r2SCAN+rVV10 predicts that neutral gallium on the scandium site (site 3 of 4) in ordered Sc₀.₈₇₅Ga₀.₁₂₅N (No. 12) (vs. pure elements, 32 atoms/cell) (remark: doubtful: it includes the strain energy of another functional's geometry) has a ΔE_f of 4.53 eV. DFT-PBEsol predicts that neutral lanthanum on the yttrium site in La₅Y₃Sb₈ (No. 166) (vs. pure elements, 32 atoms/cell) has a ΔE_f of -0.07 eV. r2SCAN+D3(BJ)-ATM predicts that neutral nitrogen on the carbon site in Hf₂CN (No. 160) (vs. pure elements, 28 atoms/cell) has a ΔE_f of -2.38 eV. MS1 gives a neutral cadmium-site vacancy in PbCdSTe (No. 25) (vs. pure elements, 32 atoms/cell) (remark: doubtful: it includes the strain energy of another functional's geometry) a ΔE_f of 0.34 eV. DFT (LDA) predicts that a neutral arsenic-site vacancy (site 2 of 2) in seligmannite (CuPbAsS₃) (vs. pure elements, 24 atoms/cell) (remark: doubtful: it includes the strain energy of another functional's geometry) has a ΔE_f of 2.62 eV. hybrid DFT (HSE06) gives neutral interstitial aluminum in Ga₂Al₅As₇ (No. 44) (vs. pure elements, 28 atoms/cell) (remark: doubtful: it includes the strain energy of another functional's geometry) a ΔE_f of 3.49 eV. DFT-PBEsol predicts that a neutral cobalt-site vacancy (8-fold site) in Co₅Si₃ (No. 193) (Co-rich environment, 32 atoms per supercell) has a ΔE_f of 0.56 eV. r2SCAN+SOC predicts that neutral scandium on the zinc site (site 1 of 3) in ScAu₄Zn₃ (No. 123) (vs. pure elements, 32 atoms/cell) (remark: doubtful: it includes the strain energy of another functional's geometry) has a ΔE_f of -0.51 eV. DFT-PBEsol predicts that a neutral zinc-site vacancy in RuZnSn₄ (No. 140) (vs. pure elements, 24 atoms/cell) (remark: doubtful) has a ΔE_f of 0.03 eV. hybrid DFT (HSE06) gives a neutral Sn vacancy (site 4 of 4) in SiSn (P3m1) (32-atom cell, Sn-rich) (remark: doubtful: it includes the strain energy of another functional's geometry) a ΔE_f of 3.71 eV. PBEsol+D3 predicts that a neutral phosphorus-site vacancy in ordered GaP₀.₅As₀.₅ (No. 11) (vs. pure elements, 32 atoms/cell) (remark: doubtful: it includes the strain energy of another functional's geometry) has a ΔE_f of 2.19 eV. DFT-PBEsol gives neutral antimony on the arsenic site (site 1 of 4) in Ga₂Al₅As₄Sb₃ (No. 160) (vs. pure elements, 42 atoms/cell) (remark: doubtful: it relaxed to a cell whose proportions differ from the given one's by over 8%) a ΔE_f of 0.39 eV. MACE-MPA-0 (machine-learned potential) predicts that neutral interstitial rhenium in Mo₃ReS₄Se₄ (No. 44) (vs. pure elements, 24 atoms/cell) (remark: doubtful: it includes the strain energy of another functional's geometry) has a ΔE_f of 4.10 eV. vdW-DF2 predicts that a neutral Sn vacancy (site 1 of 3) in HfSn3S4Se4 (P3m1) (36-atom cell, from the pure elements) (remark: doubtful: it includes the strain energy of another functional's geometry) has a ΔE_f of 1.17 eV. SevenNet-l3i5 (machine-learned potential) predicts that the neutral nitrogen interstitial in Sc₂S (No. 186) (Sc-rich environment, 24 atoms per supercell) has a ΔE_f of -4.13 eV. PET-MAD-S 1.6 (machine-learned potential) predicts that neutral ruthenium on the palladium site in RuPdSi₄ (No. 166) (vs. pure elements, 24 atoms/cell) has a ΔE_f of -0.19 eV. OFR2 gives a neutral Au-on-Mg antisite (next to 2 Au and 10 Mg) in Mg7Au (Fm-3m) (64-atom cell, Au-rich) (remark: doubtful: it includes the strain energy of another functional's geometry) a ΔE_f of -1.11 eV. DFT (r2SCAN) gives neutral interstitial tellurium in CsLuTe₂ (No. 166) (vs. pure elements, 28 atoms/cell) a ΔE_f of 1.74 eV. PET-OMAD-S (machine-learned potential) gives a neutral magnesium-site vacancy (12-fold site) in SrMg₈Zn₄ (No. 12) (vs. pure elements, 26 atoms/cell) a ΔE_f of 0.89 eV. WC gives a neutral O interstitial in CsRbK2OI2 (I4mm) (35-atom cell, from the pure elements) (remark: doubtful: it includes the strain energy of another functional's geometry) a ΔE_f of -1.00 eV. DFT-PBEsol gives neutral tin on the germanium site (next to 1 Se and 5 Te) in Sn₂Ge₄SeTe₅ (No. 6) (vs. pure elements, 24 atoms/cell) a ΔE_f of -0.30 eV. PET-OMat-S (machine-learned potential) predicts that neutral scandium on the platinum site (4-fold site) in La₂ScPt₃Si₄ (No. 115) (vs. pure elements, 30 atoms/cell) has a ΔE_f of 1.98 eV. BEEF-vdW gives a neutral zirconium-site vacancy (8-fold site) in Zr₃CoSi₃ (No. 12) (vs. pure elements, 42 atoms/cell) (remark: doubtful: it includes the strain energy of another functional's geometry) a ΔE_f of 3.99 eV. DFT-PBEsol gives a neutral sulfur-site vacancy (next to 1 Cd, 1 Mg and 2 Zn) in Mg₂CdZn₃S₆ (No. 8) (vs. pure elements, 48 atoms/cell) (remark: doubtful: it relaxed to a cell whose proportions differ from the given one's by over 8%) a ΔE_f of 3.23 eV. DFT-PBEsol gives the neutral oxygen interstitial in V₃Cr₅ (No. 123) (Cr-rich environment, 32 atoms per supercell) a ΔE_f of -1.13 eV. DFT (LDA) gives a neutral P interstitial in PdPS (P213) (24-atom cell, from the pure elements) (remark: doubtful: it includes the strain energy of another functional's geometry) a ΔE_f of 1.97 eV. PET-OMAD-S (machine-learned potential) predicts that neutral palladium on the zirconium site in Hf₃Zr₃PdSb₂ (No. 157) (vs. pure elements, 27 atoms/cell) has a ΔE_f of 0.96 eV. rev-vdW-DF2 predicts that neutral antimony on the iridium site (4-fold site) in Sr₂MgIr₃Sb₄ (No. 115) (vs. pure elements, 30 atoms/cell) (remark: doubtful: it includes the strain energy of another functional's geometry) has a ΔE_f of 0.07 eV. r2SCAN+D3(BJ)-ATM predicts that a neutral sulfur-site vacancy (site 2 of 3) in ordered HfS₁.₅Se₀.₅ (No. 11) (vs. pure elements, 24 atoms/cell) has a ΔE_f of 4.61 eV. hybrid DFT (HSE06) gives a neutral strontium-site vacancy in ordered Ba₀.₇₅Sr₀.₂₅Au (No. 229) (vs. pure elements, 32 atoms/cell) (remark: doubtful: it includes the strain energy of another functional's geometry) a ΔE_f of 1.25 eV. DFT-PBEsol gives a neutral copper-site vacancy (site 2 of 2) in ScCu₄In₃O₈ (No. 10) (vs. pure elements, 32 atoms/cell) (remark: doubtful) a ΔE_f of 1.20 eV. DFT (r2SCAN) predicts that the neutral carbon interstitial in Mo₅Cr₃N₈ (No. 25) (vs. pure elements, 32 atoms/cell) (remark: doubtful: the cells may be in different spin or electronic states, so their differences needn't come from the stated change) has a ΔE_f of 2.81 eV.